Simulation summary

compound; space group; system; theory; remark; result
bare α-quartz SiO2(0001), closed by siloxane bridges; -; "band of the antisymmetric N-C stretch of CH3 bonded to N (mixed with the rock of CH3 bonded to N; one mode per cell) at the reacting site after the step SiMe3(NMe2) → SiMe3* + NMe2*, 1.4 nm² surface cell"; r2SCAN+rVV10; "such values missed their lab check in r2SCAN+rVV10; the product may have lower forms"; "harmonic vibrational wavenumber ν̃ 1190 cm⁻¹; harmonic wavenumber with deuterium substituted for hydrogen 1172 cm⁻¹"
Mo(110) with no preadsorbed species; -; band of the Si-H stretch of SiH bonded to four Mo (one mode per cell) at the reacting site after the step SiH2* → SiH* + H* (earlier: SiH4 dissociates at its bond to H, then the fragment gives H to the face), 1.1 nm² surface cell; r2SCAN+rVV10; "such values missed their lab check in r2SCAN+rVV10; the product may have lower forms"; "harmonic vibrational wavenumber ν̃ 2156 cm⁻¹; 0→1 transition wavenumber (Morse oscillator estimate) 2074 cm⁻¹; harmonic wavenumber with deuterium substituted for hydrogen 1553 cm⁻¹"
MgO(111) hydroxylated to 13.1 bridging OH per nm²; -; "band of the O-H stretch of weakly hydrogen-bonded OH bonded to Hf and three Mg (the higher in wavenumber of 2 such; one mode per cell) at the reacting site after the step O-H* + Hf(NMe2)4 → O-Hf(NMe2)3* + HNMe2, 0.9 nm² surface cell"; PBEsol; "such values missed their lab check in r2SCAN+rVV10; the product may have lower forms"; harmonic vibrational wavenumber ν̃ 3632 cm⁻¹
NH2/NH-terminated amorphous Si3N4 (4.3 NH2/nm², 4.3 NH/nm²); -; "band of the Si-N stretch of NH2 bonded to Si (mixed with the motion of the slab's own bonds; 4 modes per cell) at the reacting site before the step N-H* + HfCl4 → N-HfCl3* + HCl, 1.2 nm² surface cell"; r2SCAN+rVV10; "such values missed their lab check in r2SCAN+rVV10; one small patch, and a learned potential made the glass"; "intensity-weighted mean harmonic frequency 791 cm⁻¹; harmonic wavenumber with deuterium substituted for hydrogen 727 cm⁻¹"
AlAs; -; defect pair of aluminum-site beryllium and arsenic-site oxygen, charge 0, C3v symmetry, local vibrational mode: the 2nd highest of 7, 2-fold degenerate; PBEsol at r2SCAN's lattice; -; harmonic mode frequency ω (64-site supercell, Brillouin zone sampled at one point) 468 cm⁻¹
Ru(0001), with a quarter layer of O in hcp hollows (2×2); -; "band of the symmetric Ru-O stretch of O bonded to three Ru and Ti (the lower in wavenumber of 2 such; one mode per cell) at the reacting site after the step TiCl4 → TiCl3* + Cl*, 1.0 nm² cell"; r2SCAN+rVV10; "such values missed their lab check in r2SCAN+rVV10; the product may have lower forms"; harmonic vibrational wavenumber ν̃ 342 cm⁻¹
uncovered amorphous InGaZnO4; -; "band of the rock of CH3 bonded to Ga (mixed with the rock of CH3 bonded to Al; 2 modes per cell) at the reacting site before the step AlMe2* → AlMe* + Me* (earlier: AlMe3 monomer dissociates at its bond to Me), 1.2 nm² surface cell"; rev-vdW-DF2; "such values missed their lab check in r2SCAN+rVV10; one small patch, and a learned potential made the glass"; intensity-weighted mean harmonic frequency 736 cm⁻¹
monoclinic HfO2; P21/c, #14; defect pair of hafnium-site magnesium and oxygen-site sulfur, charge +4, at a 3-fold site of O, C1 symmetry, local vibrational mode: the 2nd highest of 2; RPBE at r2SCAN's lattice; its lab check passed, but had no case like this; ω_harm 955 cm⁻¹
zinc-blende GaP; F-43m; O on P's site next to a vacancy of Ga, charge 0, C3v symmetry, local vibrational mode: the highest of 2, 2-fold degenerate; HSE06 at r2SCAN's lattice; -; harmonic mode frequency ω (64-site supercell, Brillouin zone sampled at one point) 443 cm⁻¹
clean Si(001)-2×1; -; "band of the Si-Ge stretch of GeH2 bonded to C and Si (mixed with the motion of the slab's own bonds; rock of GeH2 bonded to C and Si; one mode per cell) at the reacting site after the step GeH3CH3(g) → GeH2CH3* + H* (at the two atoms of one dimer (bare Si and bare Si)), 2.4 nm² cell"; PBEsol; "the product may have lower forms; less sure, as it couples to atoms that were held"; harmonic vibrational wavenumber ν̃ 392 cm⁻¹
zinc-blende ZnSe; F-43m; vacancy of Se next to interstitial H, charge -1, C2v symmetry, local vibrational mode: the 3rd highest of 3, a bend or wag of H across its bonds to Zn and Zn; PBEsol at r2SCAN's lattice; the cell may be too small; harmonic mode frequency ω (64-site supercell, Brillouin zone sampled at one point) 543 cm⁻¹
CdTe; -; defect pair of tellurium-site phosphorus and the tellurium vacancy, charge +1, Cs symmetry, local vibrational mode: the 3rd highest of 4 found about its light atoms, mainly a stretch of Cd-P; r2SCAN; -; "ω_harm 279 cm⁻¹; harmonic mode frequency ω (64-site supercell, Brillouin zone sampled at one point) 278 cm⁻¹"
Ir(111) with no preadsorbed species; -; "band of the in-plane vibration of H bonded to three Ir (the lower in wavenumber of 2 such; one mode per cell) at the reacting site before the step OMe* + H* → MeOH (earlier: MeOH dissociates at a bond to H), 1.0 nm² surface cell"; PBEsol; such values missed their lab check in r2SCAN+rVV10; harmonic vibrational wavenumber ν̃ 653 cm⁻¹
clean Ge(001)-2×1; -; band of the bend of GeH bonded to three Ge (2 modes per cell) at the reacting site after the step PH3(g) → PH2* + H* (at the two atoms of one dimer (bare Ge and bare Ge)), 2.6 nm² cell; PBEsol; the product may have lower forms; intensity-weighted mean harmonic frequency 530 cm⁻¹
AlN; -; defect pair of aluminum-site boron and aluminum-site silicon, charge 0, C1 symmetry, local vibrational mode: the 2nd highest of 3, mostly of atoms other than the defect's B and Si, in a phonon gap; PBEsol at r2SCAN's lattice; its lab check passed, but had no case like this; ω_harm 596 cm⁻¹
wurtzite GaN; P63mc; Cd on Ga's site next to interstitial Be, charge +1, C1 but nearly Cs symmetry, local vibrational mode: the highest of 7, mainly a stretch of N-Be; PBEsol at r2SCAN's lattice; -; ω_harm 935 cm⁻¹